First-principles data

formula & space group & system & theory & electron effective mass [m_e] \\
\hline
w-BN & P63mc & - & DFT-PBE & 0.42 \\
B1 BaS & - & -0.75% biaxial strain in the (111) plane & DFT-r2SCAN & 0.44 \\
AlB2N3 & I-4m2, no. 119 & +0.5% biaxial strain in the (100) plane & DFT (LDA) & 0.43 \\